First-principles data

Q: What does r2SCAN give for Co$_{2}$IrPt (#51)?
A: The volume per atom is 13.0 Å3/atom.

Q: What does r2SCAN give for Ag$_{2}$Hg$_{2}$SiSeS$_{4}$ (#5)?
A: The volume per atom is 23.8 Å3/atom.